DFT results

amorphous 38SnO2–33ZnO–29HfO2 (mol%) was studied in r²SCAN with HSE06's shift (remark: a learned potential made the glass), where its n (λ = 633 nm) equals 2.039. Within r²SCAN with HSE06's shift, amorphous Hf71La17Al12 oxynitride with 40% N (remark: a learned potential made the glass) is found to have a calculated Tauc gap of 3.66 eV and a n (λ = 633 nm) of 2.318. Within r²SCAN+rVV10, amorphous 43.7SnO2–41.4ZnO–14.9In2O3 (mol%) (remark: a learned potential made the glass) is found to have a density (d) of 6.494 g/cc, a Young's modulus of 112 GPa, an avg. CN of cations of 5.36, a mean bond length ⟨d⟩ of 2.077 angstrom and a formation energy relative to the pure elements of -1.72 eV per atom. amorphous 85.2In2O3–14.8ZnO (mol%) was studied in DFT (r2SCAN) (remark: a learned potential made the glass), where its ε(0) equals 15.3. amorphous 43.4ZrO2–20.5Al2O3–36.1HfO2 (mol%) was studied in r²SCAN with HSE06's shift (remark: a learned potential made the glass), where its calculated Tauc gap equals 5.37 eV and its n (λ = 633 nm) equals 2.021. a-Ge22As9Se62S7 was studied in r²SCAN+rVV10 (remark: a learned potential made the glass), where its density (d) equals 4.035 g/cc, its Young's modulus equals 13.1 GPa, its ⟨CN⟩ equals 2.53, its mean bond length ⟨d⟩ equals 2.371 angstrom and its formation energy relative to the pure elements equals -0.151 eV per atom. amorphous 61ZrO2–39HfO2 (mol%) was studied in r²SCAN+rVV10 (remark: a learned potential made the glass), where its density (d) equals 7.032 g/cc, its Young's modulus equals 142 GPa, its avg. CN of cations equals 6.54, its mean bond length ⟨d⟩ equals 2.123 angstrom and its formation energy relative to the pure elements equals -3.68 eV per atom. Within DFT (r2SCAN), amorphous 54.1In2O3–29.4Al2O3–16.5ZnO (mol%) (remark: a learned potential made the glass) is found to have an ε(0) of 14.3. Within DFT (r2SCAN), amorphous Fe63B27Co5Ta5 (remark: a learned potential made the glass) is found to have a density (d) of 8.090 g/cc, a ⟨CN⟩ of 11.9, a mean bond length ⟨d⟩ of 2.447 angstrom and a formation energy relative to the pure elements of -0.0239 eV per atom. amorphous 36Al2O3–30.2MgO–25.9SiO2–7.9K2O (mol%) was studied in r²SCAN with HSE06's shift (remark: a learned potential made the glass), where its calculated Tauc gap equals 5.46 eV and its n (λ = 633 nm) equals 1.591. Within r²SCAN with HSE06's shift, a-Hf0.58Sr0.42O0.874N0.471 (remark: a learned potential made the glass) is found to have a calculated Tauc gap of 3.56 eV and a n (λ = 633 nm) of 2.137. amorphous 62.9SiO2–14.3Al2O3–22.9ZnO (mol%) was studied in DFT (r2SCAN) (remark: a learned potential made the glass), where its ε(0) equals 6.14. amorphous 83.7SiO2–7Na2O–4.7B2O3–4.7P2O5 (mol%) was studied in r²SCAN+rVV10 (remark: a learned potential made the glass), where its density (d) equals 2.248 g/cc, its Young's modulus equals 58.4 GPa, its avg. CN of cations equals 4.07, its mean bond length ⟨d⟩ equals 1.724 angstrom and its formation energy relative to the pure elements equals -2.82 eV per atom. amorphous 48.8Nb2O5–31.5TiO2–8.7Al2O3–11SiO2 (mol%) was studied in DFT (r2SCAN) (remark: a learned potential made the glass), where its ε(0) equals 23.2. Within r²SCAN+rVV10, a-Si0.51Al0.38Y0.11O0.859N0.597 (remark: a learned potential made the glass) is found to have a density (d) of 3.249 g/cc, a Young's modulus of 155 GPa, an avg. CN of cations of 4.40, a mean bond length ⟨d⟩ of 1.863 angstrom and a formation energy relative to the pure elements of -2.32 eV per atom. Within r²SCAN+rVV10, amorphous 42.9Ta2O5–45.7ZrO2–11.4BaO (mol%) (remark: a learned potential made the glass) is found to have a density (d) of 7.131 g/cc, a Young's modulus of 110 GPa, an avg. CN of cations of 6.41, a mean bond length ⟨d⟩ of 2.144 angstrom and a formation energy relative to the pure elements of -3.27 eV per atom. Within r²SCAN+rVV10, a-Sb18Ge16Se55Te11 (remark: a learned potential made the glass) is found to have a density (d) of 4.778 g/cc, a Young's modulus of 16.5 GPa, a ⟨CN⟩ of 2.52, a mean bond length ⟨d⟩ of 2.526 angstrom and a formation energy relative to the pure elements of -0.163 eV per atom. Within DFT (r2SCAN), amorphous 66.7Y2O3–33.3TiO2 (mol%) (remark: a learned potential made the glass) is found to have an ε(0) of 21.8. amorphous 90.5Ta2O5–9.5SiO2 (mol%) was studied in r²SCAN with HSE06's shift (remark: a learned potential made the glass), where its calculated Tauc gap equals 4.76 eV and its n (λ = 633 nm) equals 2.068. amorphous Ge32Si16Te52 was studied in DFT (r2SCAN) (remark: a learned potential made the glass), where its ε(0) equals 22.8. a-As20Ge9Se40Te31 was studied in r²SCAN with HSE06's shift (remark: a learned potential made the glass; this method failed a lab check: Tauc gap, between like materials), where its calculated Tauc gap equals 1.10 eV. amorphous 71SnO2–29ZnO (mol%) was studied in DFT (r2SCAN) (remark: a learned potential made the glass), where its ε(0) equals 14.5. amorphous Ge53Ti22Al6Te19 oxide was studied in r²SCAN with HSE06's shift (remark: a learned potential made the glass), where its calculated Tauc gap equals 4.15 eV and its n (λ = 633 nm) equals 1.927. amorphous 71.8TiO2–28.2Nb2O5 (mol%) was studied in DFT (r2SCAN) (remark: a learned potential made the glass), where its ε(0) equals 26.7. amorphous 22Nb2O5–41.5HfO2–36.6ZrO2 (mol%) was studied in r²SCAN+rVV10 (remark: a learned potential made the glass), where its density (d) equals 6.265 g/cc, its Young's modulus equals 100 GPa, its avg. CN of cations equals 6.10, its mean bond length ⟨d⟩ equals 2.067 angstrom and its formation energy relative to the pure elements equals -3.35 eV per atom. a-Hf0.78Zr0.22O1.405N0.396 was studied in r²SCAN+rVV10 (remark: a learned potential made the glass), where its density (d) equals 8.887 g/cc, its Young's modulus equals 149 GPa, its avg. CN of cations equals 6.22, its mean bond length ⟨d⟩ equals 2.129 angstrom and its formation energy relative to the pure elements equals -3.24 eV per atom. Within DFT (r2SCAN), amorphous 29Al2O3–47.7HfO2–23.2SiO2 (mol%) (remark: a learned potential made the glass) is found to have an ε(0) of 11.3. Within r²SCAN+rVV10, amorphous 24.2Ta2O5–47.2BaO–18.6ZrO2–9.9SiO2 (mol%) (remark: a learned potential made the glass) is found to have a density (d) of 6.068 g/cc, a Young's modulus of 58.5 GPa, an avg. CN of cations of 6.26, a mean bond length ⟨d⟩ of 2.348 angstrom and a formation energy relative to the pure elements of -3.27 eV per atom. a-Si0.8Ca0.2O0.826N0.649 was studied in DFT (r2SCAN) (remark: a learned potential made the glass), where its ε(0) equals 7.95. Within DFT (r2SCAN), amorphous Hf93Ba7 oxide (remark: a learned potential made the glass) is found to have an ε(0) of 18.8. Within DFT (r2SCAN), amorphous 47La2O3–30Sc2O3–23Al2O3 (mol%) (remark: a learned potential made the glass) is found to have an ε(0) of 21.1. Within DFT (r2SCAN), amorphous 96.4HfO2–3.6Y2O3 (mol%) (remark: a learned potential made the glass) is found to have an ε(0) of 19.8.